Simulation summary

Task: estimate the r2SCAN meta-GGA result for wadsleyite (Mg2SiO4) [Imma].
Answer: STH level depth 2.51 eV and hole self-trapping energy 1.04 eV

Q: What does r2SCAN meta-GGA give for the (112) face of zirconium germanide (Zr2Ge3) [Pmmn]?
A: The work function φ is 4.2 eV.